Calculated properties

When cubic RbMnF3 is calculated with GGA-PBE, the total magnetic moment per atom is 0.00 μB/atom.
When Sb3O7F in Cmmm, #65 (-1% biaxial strain in the (010) plane) is calculated with GGA-PBE, the average volume per atom is 12.2 Å³/atom.
We ran TPSS on SeO2 in P42/mnm (remark: doubtful) and found that its DOS near E_F (about ±0.2 eV) is 0.031 states/eV per atom.
When Ca3P2 in P-3m1, #164 (-2% uniaxial strain along [11-20]) is calculated with GGA-PBEsol, the static ε_r is 16.3.